{"compound": "YCuSi(11-20) surface", "space_group": "P-6m2", "system": "thickness t = 16.3 Å", "method": "DFT-PBEsol", "workfunction [eV]": 3.90}
{"compound": "CuAsSe", "space_group": "Pnma", "system": "Si_As, 1 in every 8 substituted", "method": "DFT-HSE06", "remark": "doubtful: it includes the strain energy of another functional's geometry", "substitutional energy [eV]": 0.20}
{"compound": "La3Au4Sn2(010) surface", "space_group": "C2/m", "system": "thickness t = 7.0 Å", "method": "r²SCAN+SOC", "remark": "doubtful: it includes the strain energy of another functional's geometry", "surface energy σ [J/m²]": 1.15}
{"compound": "Mn2CoS5O", "space_group": "Cm", "method": "DFT-HSE06", "N(E) within ~0.4 eV of EF [states/eV per atom]": 0.223, "spin polarization around the Fermi energy [%]": 45.05, "highest spin magnetic moment among all atomic sites [μ_B]": 3.295}
{"compound": "Mg2NiO4", "space_group": "Cmmm", "method": "PBEsol+DMFT", "long-time d-shell moment in the paramagnet (maximum over sites) [μ_B]": 0.026, "max. d-shell μ_inst [μ_B]": 1.179}
{"compound": "HfZrS3Se", "space_group": "C2/m", "system": "sheet, 1-layer slab", "method": "r²SCAN+rVV10", "E_vac − E_VBM [eV]": 6.41}
{"compound": "Zr2NbTe6", "space_group": "C2/m", "system": "sheet, 1-layer slab", "method": "vdW-DF2", "N(E) within ~0.2 eV of EF [states/eV per atom]": 0.642}
{"compound": "ScV2B6", "space_group": "P6/mmm", "method": "DFT-HSE06", "N(E) within ~0.2 eV of EF [states/eV per atom]": 0.250}
{"compound": "Pt4NiCu5", "space_group": "C2/m", "method": "DFT-r2SCAN", "remark": "doubtful: it includes the strain energy of another functional's geometry", "ΔHf [eV atom⁻¹]": -0.14}
{"compound": "Zr3Ir2PdAl3", "system": "(10-10) film, around 12 Å in thickness, indices relative to the ordered structure's axes, outermost Zr exchanged for Hf", "method": "DFT-r2SCAN", "N(E) within ~0.2 eV of EF [states/eV per atom]": 0.588}
{"compound": "PtPdAl", "space_group": "Pnma", "method": "DFT-r2SCAN", "unit-cell parameter a [Å]": 5.408, "cell length b [Å]": 4.071, "unit cell dimension c [Å]": 7.877}
{"compound": "SnGeSSe", "space_group": "P2_1/m", "system": "sheet, 1-layer slab", "method": "rev-vdW-DF2", "energy of cleavage [J/m²]": 0.44}